CoRuIr4 (Cmc21) by r2SCAN -> sizes of spin moments (with spin-orbit coupling, Co) 1.84 μB, sizes of spin moments (with spin-orbit coupling, Ru) 0.18 μB